Calculated properties

## rocksalt zinc(II) oxide in Fm3̄m, -0.5% [111] uniaxial strain
PBEsol results
softest optical mode frequency at q = 0 (negative if unstable): 236.7 cm-1
mean electronic dielectric constant ε_∞: 5.411
static refractive index n(0) averaged over directions: 2.326
refractive index difference n_e − n_o: -0.004
measured: unstrained ZnO (P63mc): electronic permittivity 3.7 (optical frequencies); unstrained ZnO (phase not stated): refractive index 1.99 (at 589 nm, single value); unstrained ZnO (zincite, P63mc): size of the birefringence 0.016 (at 589 nm, natural crystal, 99.63% ZnO)

## Fe2Al3 in P-3m1, on the lattice of Fe2Ga3
PBEsol results
softest optical mode frequency at q = 0 (negative if unstable): 124.0 cm-1

## In3Al2P4Sb in Imm2, -0.8% uniaxial strain along [100]
HSE06 results
softest optical mode frequency at q = 0 (negative if unstable): 46.79 cm-1

## Al₅InP₆ in C222
PET-OMat-S+D3(BJ) (machine-learned potential) results
softest optical mode frequency at q = 0 (negative if unstable): 84.17 cm-1
lattice thermal conductivity (κ_xx + κ_yy + κ_zz)/3 at 300 K: 25.47 W m⁻¹ K⁻¹
Tr(κ_L)/3 at 300 K with zero isotopic mass variance: 25.52 W m⁻¹ K⁻¹

## CdHgSeTe in R3m
Stillinger-Weber (force field) results
softest optical mode frequency at q = 0 (negative if unstable): 32.92 cm-1

## TiZrSnS6 in Cm, -1.6% biaxial strain in the (001) plane
r2SCAN+D3(BJ) results
softest optical mode frequency at q = 0 (negative if unstable): 47.17 cm-1

## TiMnTe4 in P-3m1, +1.5% shear strain between [11-20] and [0001]
rVV10 results
softest optical mode frequency at q = 0 (negative if unstable): 22.93 cm-1

## zincblende cadmium telluride, -1.6% [110] uniaxial strain
LDA results
softest optical mode frequency at q = 0 (negative if unstable): 151.1 cm-1

## GaSiTi₄ in I422
PBEsol results
softest optical mode frequency at q = 0 (negative if unstable): 106.7 cm-1

## Ba4Zr3O10 in I4/mmm
r²SCAN results
softest optical mode frequency at q = 0 (negative if unstable): 55.75 cm-1

## AuGa₆La in P4/mmm, (100) plane strained biaxially by +2%
r²SCAN results
softest optical mode frequency at q = 0 (negative if unstable): 48.65 cm-1

## Al₅CoW in P4/mmm
HISS results
softest optical mode frequency at q = 0 (negative if unstable): 140.4 cm-1

## FrScSe₂ in P6₃/mmc
SG4 results
softest optical mode frequency at q = 0 (negative if unstable): 36.40 cm-1
mean electronic dielectric constant ε_∞: 7.289
static refractive index n(0) averaged over directions: 2.700
refractive index difference n_e − n_o: -0.216

## ordered Si₀.₅Ge₀.₁₂₅Sn₀.₃₇₅ in Pmm2, (010) plane strained biaxially by +1.6%
HSE06 results
softest optical mode frequency at q = 0 (negative if unstable): 71.12 cm-1

## Rh₅Ta₃ in Cmmm, (001) plane strained biaxially by +0.8%
HSE06 results
softest optical mode frequency at q = 0 (negative if unstable): 106.8 cm-1

## CZr₃ in Immm
r²SCAN results
softest optical mode frequency at q = 0 (negative if unstable): 145.4 cm-1